## Yb2O3 (C2/m)
r²SCAN results
theoretical energy band gap: 0.59 eV
measured: Yb2O3 (Ia-3): band gap = 4.8 eV

## cubic ZrHg₂OF₆ (Fd3̄m)
HSE06 results
theoretical energy band gap: 3.16 eV

## orthorhombic CdNa₂O₂ (Pccn)
HSE06 results
theoretical energy band gap: 2.24 eV

## Li10Fe2N7 (P1)
r²SCAN results
theoretical energy band gap: 0.14 eV

## ZnGaON (P3m1)
HSE06 results
theoretical energy band gap: 2.67 eV

## tetragonal ordered LiMg₀.₅Hg₀.₅Sb (P4̄m2)
r²SCAN+rVV10 results
theoretical energy band gap: 0.50 eV

## trigonal ScCu₃Se₃ (P3̄1m)
HSE06 results
theoretical energy band gap: 1.66 eV

## double perovskite MgBa₂TeO₆
r²SCAN+D3 results
theoretical energy band gap: 3.00 eV

## monoclinic LiNaSiO₃ (Cc)
HSE06 results
theoretical energy band gap: 6.31 eV

## cubic BaNaH₃ (Pm3̄m)
HSE06 results
theoretical energy band gap: 3.12 eV

## rhombohedral Cr₄Li₃O₈ (R3̄m)
r²SCAN+U results
theoretical energy band gap: 0.48 eV

## rhombohedral NiTiB₂O₆ (R3̄)
PBE results
theoretical energy band gap: 1.48 eV

## tetragonal ordered Hf₀.₅Zr₀.₅O₂ (P4̄m2)
r²SCAN results
theoretical energy band gap: 4.85 eV

## monoclinic YTl₃Br₆ (P2₁/c)
an optimally tuned hybrid with spin-orbit coupling results
theoretical energy band gap: 4.93 eV

## CsRb4F5 (P4/m)
HSE06 results
theoretical energy band gap: 8.45 eV

## LuOCl (Pmmn)
r²SCAN results
theoretical energy band gap: 5.67 eV

## Li2NiH6 (Fm-3m)
r²SCAN results
theoretical energy band gap: 2.66 eV

## rhombohedral Cu₂Eu₃P₃ (R3̄m)
r²SCAN results
theoretical energy band gap: 0.00 eV

## rhombohedral CuNa₄F₅ (R3̄m)
HSE06 results
theoretical energy band gap: 3.94 eV

## orthorhombic ThTeI₂ (Pnma)
HSE06 results
theoretical energy band gap: 1.57 eV

## Tl5Te2Cl (I4/mcm)
HSE06 results
theoretical energy band gap: 0.45 eV

## trigonal WNbKO₆ (P3)
r²SCAN results
theoretical energy band gap: 4.25 eV

## tetragonal NiMn₂P₂ (P4̄m2)
r²SCAN results
theoretical energy band gap: 0.00 eV

## orthorhombic LaCa₂F₇ (Imm2)
r²SCAN results
theoretical energy band gap: 6.55 eV

## tetragonal SnCrCs₂Cl₆ (I4/mmm)
r²SCAN+U results
theoretical energy band gap: 0.39 eV

## orthorhombic CuYBaS₃ (Cmcm)
HSE06 results
theoretical energy band gap: 2.15 eV

## tetragonal GaInCdTe₄ (I4̄)
HSE06+D3 results
theoretical energy band gap: 1.89 eV

## trigonal ReRb₂F₆ (P3̄m1)
r²SCAN results
theoretical energy band gap: 2.66 eV

## rhombohedral Fe₃KO₅ (R32)
r²SCAN results
theoretical energy band gap: 1.48 eV

## Au3InCl6 (R-3)
HSEsol results
theoretical energy band gap: 3.47 eV

## Sr3GeO (Pnma)
HSE06 results
theoretical energy band gap: 0.78 eV

## CsLaSe2 (R-3m)
DD-r²SCANH with spin-orbit coupling results
theoretical energy band gap: 3.43 eV